Simulation summary

optB88-vdW//r²SCAN+rVV10 predicts that the reaction SiMe2(C2H4CF3)(NMe2) → SiMe2(C2H4CF3)* + NMe2* (SiMe2(C2H4CF3)(NMe2) = (dimethylamino)dimethyl(3,3,3-trifluoropropyl)silane) on clean Cu(111) surface (0.88 nm² of surface per supercell) (remark: r2SCAN+rVV10 missed its lab check on barriers; crowded by its periodic images) has an activation barrier from the adsorbed state of 1.88 eV and an E_TS relative to the separated reactants of 0.86 eV. rev-vdW-DF2//r²SCAN+rVV10 gives the reaction acetone → C3H6O(CH3)* (in which the surface's Si-C bond parts, with what it took from the surface in brackets) on model SiOCH: methylated a-SiO2, 2.8 Si-CH3 nm⁻², 1.4 OH nm⁻² (1.45 nm² of surface per supercell) (remark: r2SCAN+rVV10 missed its lab check on barriers; one patch of a glass that a learned potential made; the slab may have a lower form) an activation barrier from the adsorbed state of 2.94 eV and an E_TS relative to the separated reactants of 2.15 eV. rev-vdW-DF2//r²SCAN+rVV10 gives the reaction B(C2H5)2* → BC2H5* + H* + C2H4(g) (β-hydride elimination; the group's β H atom goes to a surface Si atom that is two bonds from its site) at the two atoms of one dimer (Si-B(C2H5)2 and Si-H) on otherwise clean silicon (001)-(2×1) surface (slab model with a 2.36 nm² lateral cell) (remark: not checked against measurements; the path was followed in a higher electronic state; the saddle covers only part of the step) an activation energy of 1.50 eV, a barrier for the back reaction of the adsorbed products of 0.59 eV and a max(E_j − E_i) over all states i and later states j of the reaction path, including the desorbed state of 2.25 eV. ωB97M-V//r²SCAN+rVV10 gives the reaction HfCl3* → HfCl2* + Cl* (further dissociation; following HfCl4 → HfCl3* + Cl*; the grafted Hf is bonded to three N of the surface) on bare β-Si3N4(0001) (1.50 nm² cell) (remark: not checked against measurements) an activation energy of 0.68 eV and an E_a,rev of 0.23 eV. optB88-vdW//r²SCAN+rVV10 predicts that the reaction [C4H10O3Si]H* + MoCl5 → [C4H10O3Si]MoCl4* + HCl at a full inhibitor layer of butyltrihydroxysilane (bound by Si(nBu)(OH)3 → SiC4H11O3* + ½ H2; 5.6 per nm²) on clean TiN (100) facet (1.78 nm² of surface per supercell) (remark: not checked against measurements; from a constrained structure, not a true saddle; its electronic state is in doubt; the adsorbed precursor is ionized, so this holds only at about one per cell) has an activation barrier from the adsorbed state of 5.57 eV. RPBE//r²SCAN+rVV10 gives the reaction NH2* → NH* + H* (decomposition of an adsorbed fragment; the group's H moves to a surface N atom that is three or more bonds from its site, and its N atom bonds to a surface Al atom that is two bonds from its site) at two bonded surface atoms (Al-NH2 and N-H) on AlN (10-10) surface, otherwise clean (slab model with a 1.23 nm² lateral cell) (remark: r2SCAN+rVV10 missed its lab check on barriers) a ΔE‡ (from an intermediate) of 1.43 eV and an E_a,rev of 0.75 eV. r²SCAN+rVV10 gives the reaction BCl3(g) → BCl2* + Cl* (dissociative adsorption; the two halves go to neighbouring atoms of two dimers in one row) at whichever two nearby dimer atoms give the lowest path (bare Ge and bare Ge) on clean germanium (001) surface with a 2×1 reconstruction (slab model with a 2.56 nm² lateral cell) (remark: this method missed its lab check on barriers; no saddle was found; the barrier from the intact adsorbed state is unknown) an activation energy from the start of the reaction path of 0.00 eV. r²SCAN+rVV10 gives the reaction O-H* + InMe3 → O-InMe2* + CH4 (first ligand exchange) on hydroxylated monoclinic HfO2(001), with 7.6 bridging OH per nm² (simulation box cross-sectional area: 1.06 nm2) (remark: this method missed its lab check on barriers) an activation energy from the adsorbed state of 0.49 eV, a TS energy relative to isolated reactants of -0.71 eV, a transition-state energy relative to the adsorbed products of 1.75 eV and an overall barrier E_b (biggest climb from any state to a downstream state, up to and including desorption) of 0.49 eV. optB88-vdW//r²SCAN+rVV10 predicts that the reaction Ru(dmbd)(CO)3 → Ru(dmbd)(CO)2* + CO (Ru(dmbd)(CO)3 = tricarbonyl(2,3-dimethylbutadiene)ruthenium) on amorphous MoO3 with 4.1 OH/nm² (model of the native oxide on Mo) (1.46 nm² of surface per supercell) (remark: r2SCAN+rVV10 missed its lab check on barriers; an approximate top, which may be no true saddle; an electron probably moves on adsorption; its electronic state is in doubt; one patch of a glass that a learned potential made) has an activation barrier from the adsorbed state of 0.98 eV. optB88-vdW//r²SCAN+rVV10 predicts that the reaction ZnEt2 → ZnEt* + Et* (ZnEt2 = diethylzinc) on clean Mo(110) surface (1.12 nm² of surface per supercell) (remark: r2SCAN+rVV10 missed its lab check on barriers; the saddle may be that of another motion) has an activation barrier from the adsorbed state of 0.01 eV and an E_TS relative to the separated reactants of -1.67 eV. r²SCAN+rVV10 predicts that the reaction C2H3O2* + H2 → AcOH + H* at a full inhibitor layer of acetic acid (bound by AcOH + OH* → C2H3O2* + H2O; 4.1 per nm²) on amorphous TiO2 surface with an OH density of 4.1 nm⁻² (1.46 nm² of surface per supercell) (remark: this method missed its lab check on layers' densities and losses; a higher saddle may lie on the way; one patch of a glass that a learned potential made) has an activation barrier from the adsorbed state of 1.75 eV and an E_TS relative to the separated reactants of 1.67 eV. RPBE//r²SCAN+rVV10 gives the reaction SiH4(g) → SiH3* + H* (dissociative adsorption; SiH3 goes to the Si atom and H to the Ga atom) at the two atoms of one dimer (bare Si and bare Ga) on clean silicon (001) surface with a 2×1 reconstruction (slab model with a 2.36 nm² lateral cell) (remark: r2SCAN+rVV10 missed its lab check on barriers; a lower path may exist) an activation energy from the adsorbed state of 0.56 eV, an E_TS relative to separated reactants of 0.71 eV, an E_a,rev of 1.51 eV and an overall energy barrier (largest rise from any state to a later one) of 0.71 eV. RPBE//r²SCAN+rVV10 gives the reaction O-H* + TiCl4 → O-TiCl3* + HCl (first ligand exchange) on hydroxylated m-ZrO2(-111) with 4.5 bridging OH groups per nm² (slab model with a 1.33 nm² lateral cell) (remark: r2SCAN+rVV10 missed its lab check on barriers) an activation energy from the adsorbed state of 0.46 eV, an E_TS relative to separated reactants of -0.29 eV, a barrier for the back reaction of the adsorbed products of 0.45 eV and a max(E_j − E_i) over all states i and later states j of the reaction path, including the desorbed state of 0.46 eV. r²SCAN+rVV10 gives the reaction H2(g) + Cl* → H* + HCl(g) (exchange with a surface group; the two bonds swap partners) at a surface Ge atom next to Si on Si(001)-2x1:Cl (slab model with a 2.36 nm² lateral cell) (remark: not checked against measurements; other bonds change too) an activation energy from the adsorbed state of 1.72 eV, an E_TS relative to separated reactants of 1.69 eV and a barrier for the back reaction of the adsorbed products of 1.30 eV. optB88-vdW//r²SCAN+rVV10 predicts that the reaction HfCp(OMe)3 → HfC8H12O3* + H* + H* (in which further bonds part too; HfCp(OMe)3 = (cyclopentadienyl)trimethoxohafnium) on clean W(110) surface (1.13 nm² of surface per supercell) (remark: r2SCAN+rVV10 missed its lab check on barriers) has an activation barrier from the adsorbed state of 0.94 eV and an E_TS relative to the separated reactants of -2.44 eV. HSE06-D3(BJ)//r²SCAN+rVV10 predicts that the reaction O-H* + Hf(OtBu)4 → O-Hf(OtBu)3* + tBuOH (Hf(OtBu)4 = tetrakis(tert-butoxo)hafnium) on amorphous Al2O3 surface with an OH density of 7.2 nm⁻² (2.22 nm² of surface per supercell) (remark: r2SCAN+rVV10 missed its lab check on barriers; an approximate top, which may be no true saddle; includes a surface proton's move; one patch of a glass that a learned potential made; other bonds change too; the slab has a lower form) has an activation barrier from the adsorbed state of 0.20 eV.